We ran r²SCAN+rVV10 on C20H12FIO2S in P-1 and found that its C 2p orbital occupancy per atom is 2.8, its centre of gravity of the occupied C 2p states with respect to the top of the valence band is -5.11 eV, its H 1s orbital occupancy per atom is 0.7, its centre of gravity of the occupied H 1s states with respect to the top of the valence band is -6.20 eV, its O 2p orbital occupancy per atom is 4.4 and its centre of gravity of the occupied O 2p states with respect to the top of the valence band is -4.37 eV. We ran r2SCAN on Y3Rh9Si2Sb3 in P-62m and found that its interband contribution to ε2 at 3 eV is 12 and its interband contribution to ε2 at 5 eV is 10.